Simulation summary

lanthanum pyrosilicate [#1], O vacancy (V_O), 1a (0.64, 0.04, 0.01)
functional: DD-RSH-CAM
(2+/0) thermodynamic transition level above the valence band edge: 4.97 eV
(2+/0) thermodynamic transition level below the conduction band edge: 2.90 eV
(0/1-) thermodynamic transition level above the valence band edge: 7.02 eV
(0/1-) thermodynamic transition level below the conduction band edge: 0.85 eV

Na3Ca3GaP4 (11-20) surface [#186], terminated by Na (out of NaCaP) over CaP (out of NaCaP) and NaCaGaP2
functional: DFT-r2SCAN
outward relaxation of surface Na atoms relative to the slab center: -0.14 angstrom

ordered Ga0.75Al0.25P [#215], neutral P vacancy (V_P), phosphorus-rich environment
functional: DFT-r2SCAN
formation energy: 4.20 eV

4H-carborundum, Sc-C pair (Sc_Si–C_i)
functional: DFT-HSE06
remark: Sc_Si–C_i(+3) can rearrange into a lower defect; Sc_Si–C_i(+3) may not be converged
binding energy of the complex (energy cost of separating the pair) for EF at the VBM: 1.36 eV

ordered Hf0.75Ti0.25N (01-18) surface [#166], terminated by Hf3TiN4 over Hf3TiN4
functional: DFT-r2SCAN
outward relaxation of surface Hf atoms relative to the slab center: -0.09 angstrom
outward relaxation of surface Ti atoms relative to the slab center: -0.22 angstrom

Sr5Rh14B10 [Fmmm], (001) surface, ending in half a plane of Rh over Sr
functional: DFT-r2SCAN
isotropic surface stress f (tensile positive): 1.9 N/m

InUI6 [#12]
functional: r2SCAN+rVV10
energy per unit area required to peel a layer from the bulk: 13.5 meV Å⁻²
layer exfoliation energy (ΔE_exf): 89 meV atom⁻¹
Φ_monolayer: 5.12 eV
monolayer total magnetic moment: 2.99 μB per formula unit
monolayer thickness excluding van der Waals radii: 4.17 angstrom

Ta3N5 [Cmcm], interstitial N
functional: DFT-HSE06
(1+/0) thermodynamic transition level above the valence band edge: 1.15 eV
(1+/0) thermodynamic transition level below the conduction band edge: 1.09 eV
(0/1-) thermodynamic transition level above the valence band edge: 2.11 eV
(0/1-) thermodynamic transition level below the conduction band edge: 0.12 eV

ZnInGaO4 [R3m], Zn vacancy
functional: DFT-HSE06
remark: further charges may be stable
(3+/2+) thermodynamic transition level above the valence band edge: 0.36 eV
(3+/2+) thermodynamic transition level below the conduction band edge: 2.66 eV
(2+/1-) thermodynamic transition level above the valence band edge: 1.36 eV
(2+/1-) thermodynamic transition level below the conduction band edge: 1.67 eV
(1-/2-) thermodynamic transition level above the valence band edge: 1.51 eV
(1-/2-) thermodynamic transition level below the conduction band edge: 1.52 eV

Mg6SeS5 [#12], substitutional Al on the Mg site (Al_Mg), on the 8j site with fractional coordinates 0.24, 0.33, 0.75
functional: DFT-HSE06
(1+/0) thermodynamic transition level above the valence band edge: 3.14 eV
(1+/0) thermodynamic transition level below the conduction band edge: 0.40 eV
(0/1-) thermodynamic transition level above the valence band edge: 3.16 eV
(0/1-) thermodynamic transition level below the conduction band edge: 0.38 eV

Sr2(CN2)Cl2 [#12], Cl vacancy (V_Cl), in the growth environment that most promotes this defect
functional: r2SCAN with HSE06 band edges
defect formation enthalpy with the Fermi energy at midgap: -0.33 eV

α-quartz SiO2 [P3221], B on Si's site next to Zr on Si's site
functional: DFT-r2SCAN
remark: the host may rearrange around B_Si–Zr_Si(+1)
binding energy of the complex (energy cost of separating the pair) for B_Si[1+] + Zr_Si[0] → (B_Si-Zr_Si)[1+]: 0.44 eV